Computed values

[r2SCAN+rVV10] bare NiAl(110), surface Ni atom (bonded to 6 Al and 3 Ni, and to N of the adsorbate; 0.2 Å below the adsorbate-free surface's top heavy atom; one of 2 alike) beside reacted NF3 (split into N (on Al and Ni) and 3 × F (on Al)), coverage 1.08 per nm² (remark: other products may be lower): min. Ni-Al bond distance = 2.25 Å, longest Ni–Al bond length = 2.78 Å, shortest Ni–Ni bond = 2.49 Å, longest Ni–Ni bond = 2.82 Å, Ni–N bond length to the adsorbate = 1.86 Å